DFT results

| formula | symmetry | method | theoretical band gap E_g [eV] | expt. |
|---|---|---|---|---|
| Sr8Mn2FeN8 | C2/m | r²SCAN | 0.00 | - |
| MgO3Si perovskite | - | r²SCAN | 6.88 | MgO3Si (enstatite, Pbca): band gap = 8.8 eV (300 K, normal-incidence specular reflectance) |
| hexagonal platinum chromium oxide (Pt3CrO8) | P63mc, No. 186 | r²SCAN | 0.00 | - |
| monoclinic rubidium titanium oxide (Rb2Ti6O13) | C2/m, No. 12 | r²SCAN | 3.15 | - |